{"formula": "Y5Ru4Ga", "sg": "P4/mmm", "case": "neutral Y vacancy (13-fold site), 40-atom cell, from the pure elements", "xc": "PBEsol", "formation enthalpy [eV]": 3.3}